Simulation summary

We ran r2SCAN+rVV10//rev-vdW-DF2 on the reaction Si2H6* → 2 SiH3* on Ni/Si-terminated NiSi(111) precovered with 1.9 dmap per nm² (1.54 nm² cell, dmap: 1-dimethylamino-2-propoxide) (remark: the same calculation in rev-vdW-DF2 missed its lab check on clean surfaces' barriers; an adsorbed state may be short-lived; the layer has a lower arrangement that the search missed) and found that its forward activation barrier from the adsorbed reactant is 0.42 eV.

When Ti at the In position (TiIn) in wurtzite InN (P63mc) (q = +1, defect density 1×10²⁰ cm⁻³, without phonon-carrier scattering, orientational average) is calculated with r2SCAN + T-matrix and Boltzmann transport (remark: this method missed its lab check on dopants that give free carriers; the defect's scattering is probably a little low), the κL (300 K, boundary MFP 20 nm) is 9.93 W/m-K, the κL (300 K, boundary MFP 100 nm) is 21.9 W/m-K and the κL (300 K, boundary MFP 1000 nm) is 42.8 W/m-K.

We ran r2SCAN on r2SCAN+rVV10 geometries on a surface O atom (bonded to 3 Zn, and to Zn of the adsorbate; 1.6 Å below the adsorbate-free surface's top heavy atom) beside the adsorbed product of the step O-H* + ZnEt2 → O-ZnEt* + C2H6 on hydroxylated wurtzite ZnO(10-10), with 3.0 terminal OH, 3.0 bridging OH and 3.0 H2O per nm² (coverage 0.75 per nm²) (remark: the product may have lower forms) and found that its O Bader charge (ground state) is -1.27 e and its net Bader charge of the core-ionized oxygen atom, core-hole charge included is -0.81 e.

We ran HSE06 (partly with r2SCAN force constants) + T-matrix and Boltzmann transport on Co in an interstitial position (Co_i) in wurtzite AlN (P63mc) (q = -1, w/o free-carrier scattering, directional avg.) (remark: the same calculation in r2SCAN missed its lab check on dopants that give free carriers; the defect's scattering is probably a little low; from a small supercell, whose images affect the defect strongly) and found that its number density of defects degrading the 300 K lattice thermal conductivity by 10% is 3.9e+18 cm^-3 and its number density of defects degrading the 300 K lattice thermal conductivity by 50% is 5.9e+19 cm^-3.

We ran rev-vdW-DF2 on the dissociation of adsorbed SiH(CH3)3 into adsorbed Si(CH3)3 and H on Br-precovered Mo(110) (5.3 Br atoms per nm²) (cell cross-section 1.12 nm^2) (remark: the layer rearranges into a higher form than its reference, and a lower one may exist) and found that its r(Si···H) of the scissile bond in the transition structure is 1.68 Å, its magnitude of the imaginary vibrational wavenumber at the saddle point, slab kept rigid is 89 cm^-1, its q_Bader(ads) at the TS is -0.16 e and its zero-point energy correction to the forward activation energy is -0.03 eV.

When V on Ga's site in β-Ga2O3 (C2/m) (octahedral Ga site, charge +2, no free-carrier scattering, 1e20 defects/cm³) is calculated with r2SCAN + T-matrix and Boltzmann transport (remark: this method missed its lab check on dopants that give free carriers; the change in the bonds probably reaches beyond the atoms calculated), the mean phonon-defect scattering rate at 1.5 THz (mass perturbation only) is 0.030 ns⁻¹, the mean phonon-defect scattering rate at 2 THz (mass perturbation only) is 0.11 ns⁻¹, the mean phonon-defect scattering rate at 3 THz (mass perturbation only) is 0.52 ns⁻¹, the mean phonon-defect scattering rate at 4 THz (mass perturbation only) is 3.9 ns⁻¹ and the mean phonon-defect scattering rate at 6 THz (mass perturbation only) is 8.8 ns⁻¹.

When the reaction Ir(EtCp)(chd)* → Ir(chd)* + (EtCp)* on Ir(111) precovered with 3.7 NH per nm² (1.61 nm² cell, chd: 1,3-cyclohexadiene) is calculated with rev-vdW-DF2 (remark: this method missed its lab check on clean surfaces' barriers; the layer has a lower arrangement that the search missed; the search may have missed a lower arrangement of the layer; DFT didn't follow the whole path; the saddle is mainly another motion than the bond's breaking; it binds differently on the clean surface; the clean surface's value is doubtful), the ΔETS relative to the clean surface (gas-phase reference for both) is 1.07 eV.

We ran DFT-PBEsol on a 2-atom Nb cluster on hydroxylated monoclinic HfO2(-111), with 2.3 terminal OH and 2.3 bridging OH per nm² (lowest form found, unreacted with the surface) (remark: the same calculation in r2SCAN+rVV10 missed its lab check; rests on an intact structure that is metastable against reacting with the surface) and found that its cluster binding energy per atom vs. separated adatoms on the surface (positive = bound) is 1.42 eV, its single-atom removal energy, referenced to an isolated adatom on the surface is 2.83 eV and its E_form per atom (vs. bulk metal) is 3.17 eV.